* germanium-doped ZrO2, monoclinic P21/c polymorph, 6.25% cation-site doping, polar-phase (001) in-plane lattice, ε∥ = +1%, this phase in its lowest-energy epitaxial orientation, single quasirandom Zr30Ge2O64 supercell: r2SCAN (remark: not checked against measurements) average clamped static dielectric constant 20.2, clamped static ε⊥ with the long axis and the twofold axis in-plane 23.0, ⟨ε∞⟩ 4.81, lowest principal low-frequency permittivity at constant strain, electronic plus ionic 17.2, intermediate principal low-frequency dielectric constant at constant strain, ionic plus electronic 20.3, highest principal static k value at fixed strain 23.0